{"compound": "interface between copper(001) and Sn-terminated calcium stannate (010)", "method": "r2SCAN+rVV10", "vertical distance across the interface [Å]": 1.68}
{"compound": "Ni(111) on Al2O3(0001) (corundum structure)", "method": "r2SCAN+rVV10", "vertical distance across the interface [Å]": 1.93}
{"compound": "interface between gold(111) and boron arsenide (110)", "method": "r2SCAN+rVV10", "vertical distance across the interface [Å]": 2.19}
{"compound": "interface between nickel(111) and Al-terminated Ti2AlN(0001)", "method": "r2SCAN+rVV10", "vertical distance across the interface [Å]": 2.00}
{"compound": "interface between strontium(111) and graphite-type carbon(0001)", "method": "r2SCAN+rVV10", "vertical distance across the interface [Å]": 2.56}
{"compound": "interface between palladium(111) and lithium gallate (100)", "method": "r2SCAN+rVV10", "vertical distance across the interface [Å]": 2.06}
{"compound": "Ru(0001) on RhSi(110) (FeSi structure)", "method": "r2SCAN+rVV10", "vertical distance across the interface [Å]": 1.78}
{"compound": "Pb(001) on ZrO2-ended BaZrO3(001) (cubic perovskite structure)", "method": "r2SCAN+rVV10", "vertical distance across the interface [Å]": 2.81}
{"compound": "interface between titanium(0001) and hafnium disilicide (101)", "method": "r2SCAN+rVV10", "vertical distance across the interface [Å]": 1.61}
{"compound": "interface between tin(100) and aluminum nitride (11−20)", "method": "r2SCAN+rVV10", "vertical distance across the interface [Å]": 2.39}
{"compound": "interface between iridium(111) and palladium monosilicide (011)", "method": "r2SCAN+rVV10", "vertical distance across the interface [Å]": 1.74}
{"compound": "interface between lanthanum(001) and WSi-terminated pentatungsten trisilicide (110)", "method": "r2SCAN+rVV10", "vertical distance across the interface [Å]": 2.16}
{"compound": "interface between copper(111) and brookite-type titanium dioxide (110)", "method": "r2SCAN+rVV10", "vertical distance across the interface [Å]": 1.93}
{"compound": "interface between indium(101) and magnesium fluoride (110)", "method": "r2SCAN+rVV10", "vertical distance across the interface [Å]": 2.46}
{"compound": "Ce(001) on TaSi2(10−11) (C40 structure)", "method": "r2SCAN+rVV10", "vertical distance across the interface [Å]": 1.50}
{"compound": "interface between iridium(111) and lanthanum aluminate (10−14)", "method": "r2SCAN+rVV10", "vertical distance across the interface [Å]": 2.02}